First-principles data

With r2SCAN+rVV10, we obtain for SnN2Te2 [C2/m] a density of states at the Fermi energy of 0.24 per eV per atom.
With r²SCAN, we obtain for SrBi2InO6 [R3] a density of states at the Fermi energy of 0.15 per eV per atom.
Calculations on ZrNb2Tc3 [P4/mmm] with r²SCAN yield a density of states at the Fermi energy of 0.40 per eV per atom.
With r²SCAN, we obtain for MgPdGa [Pnma] a density of states at the Fermi energy of 0.29 per eV per atom.
Calculations on BaAu12Al6 [R-3m] with r²SCAN yield a density of states at the Fermi energy of 0.27 per eV per atom.
Calculations on La2Co5Ga4 [Fmmm] with r²SCAN yield a density of states at the Fermi energy of 0.34 per eV per atom.
Calculations on Sc4Rh3 [R-3m] with r²SCAN yield a density of states at the Fermi energy of 0.60 per eV per atom.
With r²SCAN, we obtain for Cr2AgAu9 [P4/mmm] a density of states at the Fermi energy of 0.28 per eV per atom.